Calculated properties

compound & system & method & remark & result \\
\hline
a-SiO$_{2}$ with an OH site density of 4.1 sites/nm² & reaction O-H* + Hf(MeCp)2Me(OMe) → O-Hf(MeCp)2Me* + MeOH (Hf(MeCp)2Me(OMe) = methoxo(methyl)bis(methylcyclopentadienyl)hafnium) at a full inhibitor layer of acetic acid (bound by AcOH + OH* → C2H3O2* + H2O; 3.4 per nm²), 1.45 nm² supercell & rev-vdW-DF2//r2SCAN+rVV10 & not checked against measurements; a spectator ligand has slipped on or left its metal; one patch of a glass that a learned potential made; the slab has a lower form & ΔE$_{rxn}$ (separated reactants → adsorbed products) 1.34 eV; E(separated products) − E(separated reactants) 1.45 eV \\
β-trisilicon tetranitride & C$_{Si}$-B$_{Si}$, charge +1, Cs symmetry, local vibrational mode: the 4th highest of 4 found about its light atoms, mostly of atoms other than the defect's C and B, in a phonon gap & r2SCAN meta-GGA & its lab check passed, but had no case like this; further local modes may be missing & change in harmonic wavenumber when the defect's boron-11 atom is replaced by boron-10 4.1 cm^-1; isotopic shift in harmonic frequency on replacing ¹⁴N with ¹⁵N at a site 1.59 Å from the defect's B -12.8 cm^-1 \\
Cl$_{2}$ adsorbed on the hydrogen-terminated Si$_{0.5}$Ge$_{0.5}$(100) surface with a (2×1) dimer reconstruction and a single H on each dimer atom & coverage 0.82 × 10¹⁴ cm⁻², molecular state & HSE06-D3//r2SCAN+rVV10 & not checked against measurements; one random arrangement of the alloy; at best metastable, as a reacted form is lower in r2SCAN+rVV10 & adsorption energy E$_{ads}$ (negative = exothermic) -0.30 eV \\
dissociative ionization of gaseous HfF$_{2}$(OH)$_{2}$ by electron impact to give HfF$_{2}$(OH) + OH⁺ + 2 e⁻ & - & ωB97M-V//ωB97X-D3(BJ) & not checked against measurements & 0 K thermochemical threshold energy 18.74 eV \\
gas-phase electron–GeClI$_{3}$ collision process yielding the GeClI$_{2}$⁺ fragment ion, a neutral I atom and 2 free electrons & - & CCSD(T)//ωB97X-D3(BJ) & not checked against measurements & 0 K thermochemical threshold energy 10.12 eV \\
hcp Ru(0001)–S–Ru(0001) junction with 7 S atoms per nm² & layers listed bottom to top, close-packed directions aligned & LAK + Landauer transport & the same calculation in r2SCAN missed its lab check on sharp joins of pure metals; an idealized interface; a lower structure may exist & area-specific resistance 0.782 fΩ m²; average electron reflection coefficient 57.2 %; area-normalised Landauer conductance, G/A 0.7313 ×10¹⁵ S/m² \\
SiFI3* → SiFI2* + I* step on the Si-terminated IrSi(011) slab (axes b < a < c) & - & RPBE//rev-vdW-DF2 & no saddle, as the path falls straight to the products; the top lies below the separated reactants or products & top of the proposed energy profile, with the gas-phase reactant as the zero of energy 0.34 eV \\
single gas-phase pair of neutral F and Tc atoms & state: lowest found, energy reference: free atoms & scalar-relativistic PBE0 & not checked against measurements & interaction energy at a separation of 0.2 Å 7362.8 eV; interaction energy at a separation of 0.25 Å 4587.5 eV; interaction energy at a separation of 0.3 Å 2986.6 eV; interaction energy at a separation of 0.35 Å 2030.7 eV; interaction energy at a separation of 0.4 Å 1437.2 eV; interaction energy at a separation of 0.45 Å 1049.4 eV \\
a-HfO$_{2}$ with an OH site density of 6.7 sites/nm² & reaction O-[C4H12NSi]* + Hf(OtBu)4 → O-Hf(OtBu)3* + [C4H12NSi]OtBu (Hf(OtBu)4 = tetrakis(tert-butoxo)hafnium) at a full inhibitor layer of bis(dimethylamino)dimethylsilane (bound by SiMe2(NMe2)2 + H* → SiC4H12N* + C2H7N; 1.7 per nm²), less one molecule per cell,, 1.19 nm² supercell & ωB97M-V//r2SCAN+rVV10 & not checked against measurements; one patch of a glass that a learned potential made & ΔE$_{rxn}$ (separated reactants → adsorbed products) -0.87 eV; E(separated products) − E(separated reactants) -0.07 eV \\
bare (010) surface of NiSi (space group Pnma, b < a and b < c) & C atom (bonded to 2 H, O and C) of intact adsorbed EtOH, adsorption density 0.89 nm⁻² & r2SCAN+rVV10 & the thin slab distorts; the surface is metastable, as it has a lower form & length of the C–H bond 1.09 Å; length of the C–O bond 1.48 Å; bond length d(C-C) 1.50 Å; height above the topmost non-hydrogen atom of the adsorbate-free surface 2.7 Å \\
the gas-phase reaction HfCp(OtBu)3 → HfCp(OH)(OtBu)2 + Me2C=CH2 & - & PBE0-D3(BJ) & - & absolute value of the TS imaginary frequency 1563 cm^-1; length of the C-H bond being cleaved at the first-order saddle point 1.261 Å; length of the O-C bond being cleaved at the first-order saddle point 2.141 Å; interatomic distance between oxygen and hydrogen in the transition state, for the bond that forms 1.403 Å \\
the first transition state in the aqueous cleavage of the Si-C bond of Si(OH)3-CH2SiH3 (a cluster model of SiC or SiCO) by F⁻ with NH4⁺ & 3 further explicit waters, etchant at 1 mol/L, its parts already together, associative path; at this point: Si-F forms & ωB97M-V/SMD//B3LYP-D4 & - & bond order (Wiberg) of the Si–C linkage to the departing fragment 0.76; intrinsic atomic orbital (IAO) charge on the Si center 1.81 e; partial charge on the leaving carbon from intrinsic atomic orbital analysis -1.12 e; Wiberg bond order (WBO) of the forming silicon–fluorine bond 0.18 \\
(100) silicon substrate, originally bare with buckled dimers in a p(2×2) pattern, that has taken up 8.5 × 10¹⁴ F atoms cm⁻² & recoil ejection of SiF2 from the surface, single 5.12 eV recoil event, entire SiF$_{2}$ fragment knocked perpendicularly away from the surface, initially held by 2 Si–Si bonds with its Si atom 1.49 Å lower than the highest atom, lateral cell area 1.18 nm², 0 K & r2SCAN molecular dynamics & may be off, as the trajectory didn't conserve energy well & atomic-sphere magnetic moment of the SiF$_{2}$ group at t = 14.58 fs 0.00 μB; atomic-sphere magnetic moment of the SiF$_{2}$ group at t = 29.42 fs 0.00 μB; atomic-sphere magnetic moment of the SiF$_{2}$ group at t = 50.17 fs 0.00 μB; atomic-sphere magnetic moment of the SiF$_{2}$ group at t = 262.66 fs 0.00 μB; atomic-sphere magnetic moment of the SiF$_{2}$ group at t = 377.07 fs 0.00 μB; atomic-sphere magnetic moment of the SiF$_{2}$ group at t = 465.34 fs 0.00 μB \\
Pca2_1 ZrO$_{2}$:(La,Al) with 3.12% La and 3.12% Al on the cation sublattice and 1.56% charge-compensating V_O on the O sublattice & zero stress, single Zr$_{30}$LaAlO$_{63}$ SQS, homogeneous polarization switching via Pbcm, O ions crossing the cation planes & DFT (PBEsol) & not checked against measurements & ferroelectric switching energy barrier 124.0 meV per formula unit; energy of the polarization-reversed state with respect to the starting state, for a fixed dopant arrangement -0.6 meV per formula unit; c-axis spontaneous polarization, half the polarization change on switching 66.9 μC cm⁻² \\
clean W(110) & reaction Hf(NMe2)4 → C8H23HfN4* + H* (by C-H scission; Hf(NMe2)4 = tetrakis(dimethylamido)hafnium) at a full inhibitor layer of p-toluidine (bound by toluidine → C7H8N* + ½ H2; 2.0 per nm²), less one molecule per cell,, 1.48 nm² supercell & rev-vdW-DF2//r2SCAN+rVV10 & not checked against measurements & TS energy relative to separated reactants -0.40 eV; E$_{TS}$ − E$_{IS}$, with the adsorbed state as initial state (IS) 0.34 eV; transition-state energy difference between the inhibited and uninhibited surfaces (inhibited − uninhibited, each at its best site) 2.64 eV; ΔE$_{rxn}$ (separated reactants → adsorbed products) -1.75 eV \\
amorphous Al2O3 with 7.2 OH per nm² & reaction OH* + PhCOOH → C7H5O2* + H2O (PhCOOH = benzoic acid), 1.11 nm² cell & HSE06-D3(BJ)//r2SCAN+rVV10 & r2SCAN+rVV10 missed its lab check on barriers; a lower path may exist; an unconfirmed saddle; one patch of a glass that a learned potential made; the slab has a lower form & TS energy relative to separated reactants -1.18 eV \\